{"compound": "α-Al", "system": "(111) face", "method": "r2SCAN+rVV10", "surface energy [J/m2]": 1.1, "experimental value": "Al (Fm-3m): mean surface energy 0.98 J/m²"}
{"compound": "Ti3SnO8", "space_group": "P2", "system": "(010) surface", "method": "r2SCAN", "surface energy [J/m2]": 1.3}
{"compound": "Cu2MgSiS4", "space_group": "I-42m", "system": "(001) surface", "method": "r2SCAN+rVV10", "remark": "may be polar", "surface energy [J/m2]": 1.6}
{"compound": "MgAl2S4", "space_group": "P-3m1", "system": "(0001) surface", "method": "r2SCAN+rVV10", "surface energy [J/m2]": 0.1}
{"compound": "orthorhombic intermetallic Fe4Ni", "space_group": "Fmmm, No. 69", "system": "(001) face", "method": "r2SCAN", "surface energy [J/m2]": 2.4}
{"compound": "monoclinic zirconium tungsten oxide Zr2WO6", "space_group": "C2/m, No. 12", "system": "(111) face", "method": "r2SCAN+U+rVV10", "surface energy [J/m2]": 1.3}
{"compound": "monoclinic calcium manganese oxide Ca5MnO6", "space_group": "C2/m, No. 12", "system": "(10-1) face", "method": "r2SCAN", "surface energy [J/m2]": 0.8}
{"compound": "trigonal platinum molybdenum oxide Pt17MoO36", "space_group": "P-3m1, No. 164", "system": "(0001) face", "method": "r2SCAN+rVV10", "surface energy [J/m2]": 0.3}
{"compound": "tetragonal YB2C2", "space_group": "P4/mbm, No. 127", "system": "(001) face", "method": "r2SCAN", "surface energy [J/m2]": 1.8}
{"compound": "rhombohedral GeTe", "system": "(12-32) face", "method": "r2SCAN+rVV10", "surface energy [J/m2]": 0.5}
{"compound": "orthorhombic titanium nitride Ti2N", "space_group": "Cmcm, No. 63", "system": "(011) face", "method": "PBEsol", "surface energy [J/m2]": 2.2}
{"compound": "Zn16GeSi16Sb31", "space_group": "C2", "system": "(40-1) surface", "method": "r2SCAN", "surface energy [J/m2]": 0.7}
{"compound": "Ag2BeGeSe4", "space_group": "I-4", "system": "(102) surface", "method": "r2SCAN", "surface energy [J/m2]": 0.4}
{"compound": "hexagonal intermetallic MgIr2", "space_group": "P6_3/mmc, No. 194", "system": "(10-12) face", "method": "r2SCAN", "surface energy [J/m2]": 1.9}
{"compound": "monoclinic barium copper antimonide Ba3Cu4Sb4", "space_group": "C2/m, No. 12", "system": "(60-1) face", "method": "r2SCAN", "surface energy [J/m2]": 0.6}
{"compound": "Ga16Ge8OS7", "space_group": "I-4", "system": "(112) surface", "method": "r2SCAN", "surface energy [J/m2]": 0.7}
{"compound": "Ba3Pt4As4", "space_group": "Immm", "system": "(015) surface", "method": "r2SCAN", "surface energy [J/m2]": 0.5}
{"compound": "orthorhombic titanium copper nitride Ti3CuN", "space_group": "Cmcm, No. 63", "system": "(150) face", "method": "r2SCAN", "surface energy [J/m2]": 2.3}
{"compound": "PbTiO3", "space_group": "Amm2", "system": "(100) surface", "method": "r2SCAN+rVV10", "surface energy [J/m2]": 1.1}
{"compound": "2H-ZnS", "system": "(11-20) face", "method": "r2SCAN", "surface energy [J/m2]": 0.5}
{"compound": "rhombohedral cesium strontium hydride Cs4SrH6", "space_group": "R-3c, No. 167", "system": "(10-11) face", "method": "r2SCAN", "surface energy [J/m2]": 0.2}
{"compound": "monoclinic LaPt2Ge2", "space_group": "P2_1/c, No. 14", "system": "(101) face", "method": "r2SCAN", "surface energy [J/m2]": 1.2}
{"compound": "rhombohedral erbium bismuth oxide ErBiO3", "space_group": "R3c, No. 161", "system": "(01-12) face", "method": "r2SCAN", "surface energy [J/m2]": 0.8}
{"compound": "orthorhombic intermetallic YTl2", "space_group": "Cmmm, No. 65", "system": "(010) face", "method": "r2SCAN", "surface energy [J/m2]": 0.8}